r2SCAN+rVV10 predicts that K2Sc2SnS6 in C2/m has a Bader partial charge averaged over K sites of 0.82 e, a Bader partial charge averaged over Sc sites of 1.89 e, a Bader partial charge averaged over Sn sites of 1.73 e and a Bader partial charge averaged over S sites of -1.19 e.
r²SCAN gives Cu2Zn7 in P-31m an imaginary part of the interband dielectric function at 0.5 eV of 56, an imaginary part of the interband dielectric function at 0.75 eV of 33, an imaginary part of the interband dielectric function at 1 eV of 40, an imaginary part of the interband dielectric function at 1.25 eV of 42, an imaginary part of the interband dielectric function at 1.5 eV of 35 and an imaginary part of the interband dielectric function at 2 eV of 21.
r2SCAN+rVV10 predicts that CsHgRuCl6 in P312 has a max. atomic-sphere spin moment ms of 0.72 Bohr magnetons.
r2SCAN+rVV10 gives YPo in Fm-3m an intraband plasma frequency of 5.40 eV, a Fermi-surface rms average of vF of 7.13 ×10⁵ m/s and a ρ·λ of 12.8 ×10⁻¹⁶ Ω m².
r²SCAN gives CrFe2GaN in C2/m (remark: metallic, and in good metals electrons carry most of the heat) a Pugh's ratio B/G of 1.72, a longitudinal elastic wave velocity (vl) of 5.92 km s⁻¹, a transverse sound velocity of 3.39 km s⁻¹, an average elastic wave velocity vm of 3.77 km s⁻¹, a Debye temperature TD of 495 K and a minimum phonon thermal conductivity of 1.4 W m-1 K-1.
r²SCAN predicts that CuPdOSe in P4/nmm has an imaginary part of the interband dielectric function at 0.5 eV of 11, an imaginary part of the interband dielectric function at 0.75 eV of 12, an imaginary part of the interband dielectric function at 1 eV of 17, an imaginary part of the interband dielectric function at 1.25 eV of 17, an imaginary part of the interband dielectric function at 1.5 eV of 18 and an imaginary part of the interband dielectric function at 2 eV of 14.
r²SCAN predicts that Y3PdSi3 in C2/m has a mean Y Bader volume of 16.2 Å³, a mean Pd Bader volume of 21.7 Å³ and a mean Si Bader volume of 24.3 Å³.
HSE predicts that La(OH)2Cl in Pnma has a calculated electronic band gap of 6.33 eV.
r²SCAN gives 6H-Ba3YRu2O9 an elastic constant C11 of 215 GPa, an elastic constant C12 of 80.4 GPa, an elastic constant C13 of 89.7 GPa, an elastic constant C33 of 225 GPa and an elastic constant C44 of 43.4 GPa.
r2SCAN+rVV10 predicts that Zr2BiSb in P6_3/mmc has an average interband dielectric loss factor ε″ over the 800–2500 nm band of 32.
r²SCAN gives WRu2Pt4 in C2/m a D(EF) with spin-orbit interaction of 0.96 per eV per atom and a cohesive energy with SOC of 5.89 eV atom⁻¹.
r²SCAN gives La2MgAl2 in Cmmm a R(450 nm) of 55 %, a R(550 nm) of 57 %, a R(633 nm) of 58 % and a R(650 nm) of 58 %.
r²SCAN gives CaLa5Pt6 in Immm an average interband dielectric loss factor ε″ over the 800–2500 nm band of 15.
HSE gives Fr2HgPdCl6 in I4/mmm a calculated electronic band gap of 2.30 eV.
r²SCAN predicts that Sr2ZnRuO5 in Cmc21 has a VB1–VB2 splitting in the spin channel of the VBM of 0.00 eV.
r²SCAN gives CaPd3P in P4/nmm a cell volume per atom of 17.6 Å3/atom.
r2SCAN+rVV10 shifted to the HSE06 gap gives Tl2(OH)Br in P2_1/m an index of refraction at 589 nm along a principal axis tilted 26° from a of 2.44, a RI at 589 nm (along b) of 2.54 and an index of refraction at 589 nm for light polarized 10° from the c-axis of 2.59.
r2SCAN+rVV10 predicts that C18H15NO6 in P-1 has a conduction-band effective mass at 9° from the a axis of 2.5 m₀ and an electron effective mass at 11° from the normal to the ac plane of 13 m₀.
r²SCAN predicts that SrOsO3 in C2/m has a cell volume per atom of 15.3 Å3/atom.
r2SCAN+rVV10 predicts that LiBaYTe3 in Cmcm has a calculated SOC-corrected minimum direct gap of 1.32 eV.
r2SCAN+rVV10 gives the 119Sn Mössbauer effect in Sn2Ge4Te7 in R-3m an isomer shift at Sn nuclei (CaSnO3 or SnO2 standard) of 2.88 mm/s.
r²SCAN predicts that CaEu2TaO6 in P2_1/c has a DOS at the Fermi level of 1.04 per eV per atom.
r²SCAN predicts that Rb4Zn3F10 in I4/mmm has a Bader partial charge averaged over Rb sites of 0.90 e, a Bader partial charge averaged over Zn sites of 1.51 e and a Bader partial charge averaged over F sites of -0.81 e.
r²SCAN gives Sc4CoRh2Ga in R-3m (remark: metallic, and in good metals electrons carry most of the heat) a Pugh's ratio B/G of 2.11, a longitudinal elastic wave velocity (vl) of 5.53 km s⁻¹, a transverse sound velocity of 2.98 km s⁻¹, an average elastic wave velocity vm of 3.33 km s⁻¹, a Debye temperature TD of 385 K and a minimum phonon thermal conductivity of 0.97 W m-1 K-1.
r²SCAN predicts that Nb6CoAs2 in P-62m has a R(450 nm) of 52 %, a R(550 nm) of 55 %, a R(633 nm) of 57 % and a R(650 nm) of 57 %.
r²SCAN gives Ti2CoZn2 in I4/mmm a position of the reflectivity dip of 450 nm and a reflectance at the dip of 51 %.
r²SCAN gives Heusler LiNi2Sn an intraband plasma frequency of 6.48 eV, a Fermi-surface rms average of vF of 6.06 ×10⁵ m/s and a ρ·λ of 7.35 ×10⁻¹⁶ Ω m².
r²SCAN predicts that Y2Sc6O in I4/mmm has a calculated electronic band gap of 0.00 eV.
r²SCAN predicts that Nb3CuAl3Si2 in P-62m has an electric field gradient Vzz at Nb of 0.85 ×10²¹ V/m², an EFG asymmetry parameter η at the Nb site of 0.21, a Nb quadrupolar coupling constant CQ (absolute value) of 6.60 MHz, a highest ν_NQR(Nb) of 1.10 MHz, an electric field gradient Vzz at Cu of 4.12 ×10²¹ V/m² and an EFG asymmetry parameter η at the Cu site of 0.00.
r2SCAN+U gives La2NiPtO6 in C2/m a b-axis electron effective mass of 1.6 m₀, an effective mass of electrons at an angle of 3° to the normal of the ab plane of 1.7 m₀ and a conduction-band effective mass at 3° from the a axis of 2.4 m₀.
r²SCAN gives Nd3MnGaS7 in P6_3 an elastic constant C11 of 110 GPa, an elastic constant C12 of 35.3 GPa, an elastic constant C13 of 48.4 GPa, an elastic constant C33 of 72.5 GPa and an elastic constant C44 of 39.5 GPa.
r2SCAN+rVV10 gives K2GeP2 in Ibam an electron effective mass along the c axis of 0.68 m₀, an electron mass parallel to the a-axis of 1.2 m₀ and a b-axis electron effective mass of 2.1 m₀.